Calculated properties

formula & system & theory & remark & result \\
\hline
elementary step N$_2$H$_4$* → 2 NH$_2$* on an Mo(110) slab with 2.3 EtCp/nm² precoverage & 1.75 nm² cell & r²SCAN+rVV10//rev-vdW-DF2 & not checked against measurements & reaction energy relative to isolated adsorbed species, without coadsorbate interactions -3.02 eV \\
chlorinated α-Al2O3(0001), with 5.1 terminal Cl and 5.1 bridging OH per nm² & Zn atom (in C2H5Zn; bonded to C, and to 2 O of the surface) of the adsorbed product of the step O-H* + ZnEt2 → O-ZnEt* + C2H6, coverage 0.73 per nm² & PBEsol ΔSCF on r²SCAN+rVV10 geometries & not checked against measurements; the product may have lower forms & Zn 2p3/2 CLS relative to Zn with 2 C neighbors in gaseous Zn(C2H5)2 0.29 eV \\
amorphous In-Ga-Zn-O (In:Ga:Zn = 4:1:1) & O atom (of those within 4 Å) whose 1s level changes most at an O vacancy (charge 0) & LAK with a full core hole on r²SCAN geometries & such values missed their lab check; a learned potential made the glass; some sites may ionize in a larger cell; some sites aren't minima in HSE06; some sites include a lasting rearrangement of the glass & shift of the O K-edge absorption onset relative to the same atom without the defect, mean over the 3 sites bonded to 3 In -0.14 eV; O K-edge XAS onset shift vs. the same atom without the defect (mean of the 3 sites with 3 In and 1 Zn nearest neighbors) -0.74 eV; shift of the O K-edge absorption onset relative to the same atom without the defect, mean over the 6 sites bonded to 4 In -0.38 eV; shift of the intensity-weighted mean energy of the oxygen K-edge absorption from the same atom's defect-free value, averaged across 25 sites -0.10 eV; O K-edge absorption centroid shift relative to the same atom without the defect, minimum over 25 sites -0.35 eV; change in centroid energy of an atom's O K-edge absorption on introducing the defect, highest of 25 sites 0.29 eV \\
reaction Rh(CH2CHCHCH2)(Cp)* → Rh(CH2CHCHCH2)* + (Cp)* on Rh(111) & - & optB88-vdW//rev-vdW-DF2 & the same calculation in rev-vdW-DF2 missed its lab check; an adsorbate's ring lies on the surface, and has nearly left its metal; the saddle has no imaginary mode on a rigid slab; the top lies below the separated reactants or products & E$_a$ from the adsorbed reactant -0.02 eV \\